tetragonal CsMnF₄ (P4/n) by DFT-r2SCAN => a 7.957 angstrom, c 6.332 angstrom [measured: a = 7.944 Å (tetragonal, 298 K, X-ray diffraction)]
hexagonal HfIr₆Si₄ (P6̄m2), V_{Si} (q = 0) center (6-fold site), 33 atoms per supercell by optPBE-vdW => electronic density of states near the Fermi level (within about 0.4 eV) 0.391 states/eV per atom
Mg3La4 (Cmmm), neutral La vacancy (14-fold site), 28-atom cell, Mg-rich by r2SCAN+SOC (remark: doubtful: it includes the strain energy of another functional's geometry) => formation energy 1.3 eV
spinel cadmium aluminum oxide by DFT-HSE06 => a 8.383 angstrom, volumetric mass density 5.195 g/cc, mean nearest-neighbor separation 1.965 angstrom, avg. distance from Cd to its 4 NNs 2.110 angstrom
hexagonal CaVB₄ (P6/mmm), Nb_{V} center, sublattice concentration 1/4 by TPSS => electronic density of states near the Fermi level (within about 0.4 eV) 0.321 states/eV per atom
Zr10ZnCdPb6 (P-31m) by DFT (LDA) => electronic density of states near the Fermi level (within about 0.4 eV) 0.764 states/eV per atom
cubic HfGe(001) surface (Fm3̄m), 5.4 Å thin film by OFR2 => electronic density of states near the Fermi level (within about 0.2 eV) 0.353 states/eV per atom
CoPdNi2 (I-4m2) by EAM (force field) (remark: without LO-TO splitting) => highest Γ-point phonon frequency 279 cm-1
tetragonal Zr₄CoGa (P4/mcc) by vdW-DF3-opt1 => computed bandgap 0.0 eV
monoclinic Zr₃Ti₂TaN₆(010) surface (C2/m), 4.7 Å thin film by r2SCAN+SOC => work function φ 3.0 eV
triclinic GeZrSSe₃ (P1) by DFT (LDA) => computed bandgap 0.0 eV
orthorhombic Y₃AsS₂(100) surface (Immm), 5.9 Å thin film by mBEEF (remark: doubtful: it includes the strain energy of another functional's geometry) => γ_surf 1.1 J/m2
tetragonal AgZnGa(110) surface (I4mm), 12.2 Å thin film by DFT-PBEsol => γ_surf 0.6 J/m2
orthorhombic In₂GaAl₃Sb₆ (Pmm2), Sn_{Al} center (site 1 of 2), sublattice concentration 1/6 by DFT-HSE06 => computed widest gap in the density of states around E_F 0.297 eV, computed HOMO-LUMO energy gap ΔE_HL 0.000 eV
monoclinic Sc₆Te₃SeS₂(010) surface (C2/m), 17.4 Å thin film by r2SCAN+SOC (remark: doubtful: it includes the strain energy of another functional's geometry) => γ_surf 1.0 J/m2
trigonal Y₂PtPd₃In₂ (P3m1), Ge_{In} center (next to 6 Pd), sublattice concentration 1/8 by N12 => electronic density of states near the Fermi level (within about 0.4 eV) 0.556 states/eV per atom
D024 TiPd₃ (P6₃/mmc), Na_{Ti} center (site 2 of 2), sublattice concentration 1/12 by DFT-PBEsol => substitutional energy 1.8 eV
trigonal Co₂In₃ (P3̄m1), Zn_{Co} center, sublattice concentration 1/12 by DFT-PBEsol => electronic density of states near the Fermi level (within about 0.4 eV) 0.909 states/eV per atom, degree of spin polarisation around E_F -15.77 %, maximum atom-resolved spin moment 0.377 μ_B
hexagonal Cs₂AgAuTe₂(112̄0) surface (P6̄m2), 9.5 Å thin film by DFT-HSE06 => VBM depth below vacuum 4.5 eV
MoCuAl4 (I4/mmm), neutral Mo vacancy, 24-atom cell, from the pure elements by DFT-PBEsol => formation energy 3.5 eV
monoclinic Ge₄Si₁₁C (Cm), V_{Ge} (q = 0) center (site 2 of 4), vs. pure elements, 32 atoms/cell by DFT-r2SCAN => formation energy 3.0 eV
V2CdCl6 (C2/m), sheet, 1 layer by rVV10 (remark: not the ground state) => VBM depth below vacuum 5.0 eV
Ti2Nb8Ge3Si3 (P1), neutral Ti-on-Si antisite (site 1 of 2), 32-atom cell, from the pure elements by DFT-HSE06 (remark: doubtful: it includes the strain energy of another functional's geometry) => formation energy 2.6 eV
trigonal LiRhSe₂(101̄0) surface (P3̄m1), 16.3 Å thin film by DFT-r2SCAN => computed E_g^dir 0.180 eV